| Crystal | Symmetry | Case | Method | Remark | Result |
|---|---|---|---|---|---|
| interstitial W inside the layer in free-standing monolayer WSi2N4 | - | - | dielectric-dependent range-separated hybrid r²SCAN | - | favored charge state with the Fermi energy at the gap centre 0.00 e; q_max (stable charge states) 1 e; lower limit of the stable charge-state range -1 e |
| missing Ge atom close to the HfO2/Ge(001) heterointerface | - | site coordinated to 4 Ge in the Ge layer, 7.5 Å below its upper (001) interface with HfO2 (interface 1) | HSE06 | one site in one model; a nearby site is lower; a lower state of another sort isn't counted; not converged with the cell's size; this method missed its lab check | effective correlation energy U (negative for negative-U behavior), charge state -1 0.03 eV |
| wurtzite AlN | P63mc | Hf on Al's site next to interstitial H, in its lowest form at each charge | DD-r²SCAN | not checked against measurements | relaxation volume of the defect with charge 0 10.9 Å^3; slope of the defect formation energy versus biaxial strain in the (001) plane (tensile positive) for charge state 0 -235 meV/%; strain sensitivity of the defect formation energy under [100] uniaxial tensile stress, signed minimum over orientations (q = 0) -94 meV/%; highest slope of formation energy vs. tensile strain among defect orientations, uniaxial stress along [100], charge 0 -62 meV/% |
| anatase (titanium dioxide) | - | Ti vacancy, total magnetic moment 1 μB for q = -3 and 0 μB for q = -4 | HSE06 + one-dimensional multiphonon theory | one charge is never the lowest (negative U); the host also self-traps holes; from an extrapolated curve; near or past the s-wave limit, so it only shows fast capture; such values missed their lab check badly, and real capture can be far faster | direct MPE hole capture cross section at 300 K (initial charge -4) 1.8e-13 cm²; direct MPE hole capture cross section at 150 K (initial charge -4) 3.8e-13 cm²; direct MPE hole capture cross section at 450 K (initial charge -4) 1.1e-13 cm²; hole capture coefficient Cp at 300 K by direct multiphonon capture, initial charge state -4 1.7e-06 cm³/s; apparent activation energy Eσ for hole capture at charge -4, from the cross-section near 300 K -0.03 eV |
| RuSi | Pm-3m | Cd migration by the vacancy mechanism, on Si's site, paired with a vacancy of Si, rich limits set by the pure elements or spontaneous vacancies, ignoring other compounds | RPBE on r²SCAN geometries | the same calculation in r2SCAN missed its lab check; may not be converged with the cell's size; diffusion in real samples may be far faster | Ru-rich activation energy for diffusion via equilibrium vacancies 2.02 eV; Si-rich activation energy for diffusion via equilibrium vacancies 2.49 eV |
| TiSi2 (titanium disilicide) | Fddd, no. 70 | suspended (010)-oriented film, 0.62 nm in thickness,, a < b < c, 9 atomic layers thick, both surfaces Si-terminated and cut 0.72 Å above the next Ti layer, ordered F adlayer of 4.9 atoms/nm² on the top surface, transport along [100] at 300 K | r2SCAN | not checked against measurements | Sharvin conductance per unit width with EF shifted by -0.2 eV 2.82 G₀/nm; Sharvin conductance per unit width with EF shifted by -0.1 eV 2.42 G₀/nm; Sharvin conductance per unit width with EF shifted by +0.1 eV 2.46 G₀/nm; Sharvin conductance per unit width with EF shifted by +0.2 eV 3.13 G₀/nm |
| a Ga dangling bond (backed by three N) with added O near the interface of Al2SiO5 on GaN(0001) | - | 0.8 Å into the GaN from interface 1, the Ga face, (0001), of GaN against Al2SiO5 | HISS | one site in one model; the site was built around H, so may be tight; a lower structure may be missing; the passivant also bonds to other atoms; includes a wider rearrangement of the stack; not checked against measurements | ΔE_rxn for passivation at EF = (EC + EV)/2 of GaN (molecular O2 reservoir, negative = exothermic) -1.75 eV; passivation reaction energy (negative if exothermic) from H2O, releasing H2 (Fermi level at mid-gap of GaN) 1.01 eV |
| wurtzite gallium nitride | P6_3mc, no. 186 | Fe atom occupying a Ga lattice site next to interstitial F, spin magnetic moments of 3 and 4 μB in charge states +1 and 0, respectively, metastable in charge state +1 | r2SCAN | the same atoms are lower as another defect; the pair isn't bound at some charges; one charge would lose its carrier to a band; from an extrapolated curve; such values missed their lab check | reorganisation energy λ for q = +1, starting at the q = 0 equilibrium geometry 0.21 eV; Huang–Rhys factor S for relaxation in charge state +1 from the geometry of charge state 0 3.9 |